Simulation summary

At the r2SCAN meta-GGA level, AgTiO(AsO4) (space group No. 15) shows a distance to the next valence band of 0.11 eV.
At the r2SCAN+rVV10 shifted to the HSE06 gap level, Eu2SI2 (space group R-3m) shows a refractive index at 589 nm (across c) of 1.88 and a refractive index at 589 nm (along c) of 2.35.
At the r2SCAN+rVV10 shifted to the HSE06 gap level, K3Np3HfS8 (space group R-3m) shows a refractive index at 589 nm (across c) of 3.16 and a refractive index at 589 nm (along c) of 2.23.
According to r2SCAN meta-GGA, Ca3AgZn (space group No. 11) has a reflectance (450 nm) of 66 %, a reflectance (550 nm) of 75 %, a reflectance (633 nm) of 75 % and a reflectance (650 nm) of 76 %.